Calculated properties

At the r²SCAN+rVV10 level, BaCaSe2 (R-3m) shows a formation energy per atom of -2.33 eV per atom.